DFT results

YSc2AlN4 in #166, +0.8% biaxial strain in the (10-10) plane | HSE | theoretical electronic band gap: 1.18 eV
LaInAlGe2 in #156, on the lattice of SrInAlGe2 | GGA-PBEsol | theoretical electronic band gap: 0.00 eV
Rb2K2BeAsP in #160, -3% uniaxial strain along [11-20], other dimensions held | HSE | theoretical electronic band gap: 1.54 eV
HgCN2 (mercury(II) cyanamide) in #14 | DD-r2SCANH | theoretical electronic band gap: 3.88 eV